Simulation summary

- the reaction cyclo[CH(O)CHCHCH2CHCH]* + O* → cyclo[CH(O)CHCHCHCHCH]* + OH* on Ir(100): RPBE//rev-vdW-DF2 activation energy relative to the separately adsorbed reactants 1.07 eV
- reaction TiCpCl3* + SiI3* → TiCpCl2* + SiClI3* on Si/Ti-terminated C54-TiSi2(131) (axes a < b < c): rev-vdW-DF2 (remark: this method missed its lab check; only an estimate, as no saddle converged; a reactant or product has no intact minimum) activation energy relative to the separately adsorbed reactants 1.67 eV